| formula | space group | system | theory | valence band maximum below the vacuum level [eV] |
|---|---|---|---|---|
| tetragonal ordered Zr0.5Ti0.5O2 (100) surface | P-42_1m | 9.4 Å thick | rSCAN | 7.85 |
| SiS2 | Pna21 | (100) surface, 11.7 Å film | DFT (LDA) | 6.50 |
| monoclinic Sr2Bi2O2S3 (010) surface | C2/m | 5.9 Å thick | DFT-r2SCAN | 3.64 |
| rhombohedral SrNiH6 (11-20) surface | R-3m | 4.7 Å thick | DFT-HSE06 | 6.46 |
| monoclinic LiVTiSe4 (010) surface | Cm | 3.5 Å thick | DFT-PBEsol | 5.29 |
| Cs2SnCl6 | P-3m1 | (10-10) surface, 12.5 Å film | DFT (LDA) | 6.31 |
| tetragonal NiBiO4 (100) surface | I4_1md | 10.0 Å thick | DFT-HSE06 | 7.74 |
| triclinic BaI4 (010) surface | P-1 | 15.7 Å thick | DFT (LDA) | 6.01 |